Within PBEsol, the (100) surface of Cs2CaI4 (I4/mmm) (15.1 Å film) is found to have a surface energy of 0.11 J/m^2. Within r²SCAN+D3(BJ), a Cl2SiSr3(100) slab (Immm, No. 71) (12.2 Å film) is found to have a surface energy of 0.55 J/m^2. a BaIr(11-20) slab (P63/mmc, No. 194) (7.9 Å film) was studied in r²SCAN+SOC (remark: doubtful: it includes the strain energy of another functional's geometry), where its surface energy equals 0.86 J/m^2. Within MACE-MPA-0 (machine-learned potential), the (100) surface of TiNi5Cu2 (I4/mmm) (5.4 Å film) is found to have a surface energy of 2.03 J/m^2. Within PBEsol, the (001) surface of W2Cr (I4/mmm) (13.7 Å film) is found to have a surface energy of 4.27 J/m^2. Within HSE06, a CrF6InSc(100) slab (C2, No. 5) (5.8 Å film) is found to have a surface energy of 0.16 J/m^2. Within PBEsol, the (010) surface of RuNiCu (Imm2) (7.2 Å film) is found to have a surface energy of 2.43 J/m^2. Within r²SCAN-L, an Ag2Cl3Na(110) slab (I4/mmm, No. 139) (11.0 Å film) (remark: doubtful: it includes the strain energy of another functional's geometry) is found to have a surface energy of 0.21 J/m^2. The (001) surface of Ir3Co4 (P-1) (11.6 Å film) was studied in MACE-MPA-0 (machine-learned potential), where its surface energy equals 2.40 J/m^2. Within PET-OMat-S (machine-learned potential), a Ga2Pd2ScY(10-10) slab (P-3m1, No. 164) (11.4 Å film) is found to have a surface energy of 1.47 J/m^2. The (11-20) surface of YTlSSe (P63mc) (4.0 Å film) was studied in r²SCAN+SOC (remark: doubtful: it includes the strain energy of another functional's geometry), where its surface energy equals 0.50 J/m^2. Within LDA (VWN), a Cu4PtRh(110) slab (P4/mmm, No. 123) (7.7 Å film) (remark: doubtful: it includes the strain energy of another functional's geometry) is found to have a surface energy of 2.28 J/m^2.